Compound & Space group & Case & Functional & Result \\
\hline
Mg$_2$SeTe (11-20) & P3m1, trigonal & 13.2 Å thick film & HISS & calculated minimum direct energy gap 3.567 eV \\
Bi$_2$Ba$_4$S (001) & C2/m, monoclinic & 8.4 Å thick film & HISS+SOC & CBM depth below vacuum 2.24 eV \\
Mo$_3$SeS$_3$Te$_2$ & Cm, monoclinic & - & r²SCAN+rVV10 & calculated density 6.402 g/cm3; average nearest-neighbour interatomic distance 2.493 Å; lattice constant a 13.19 Å; cell length b 3.317 Å; length of lattice vector c 10.08 Å; angle between the a and c axes of the conventional cell 122.4 deg \\
Hg$_3$Cd$_4$MgS$_8$ & P3m1, trigonal & Zn substitutional on Hg (site 3 of 3), 1 of 9 replaced & HSE06 & substitution energy E$_{sub}$ -1.37 eV \\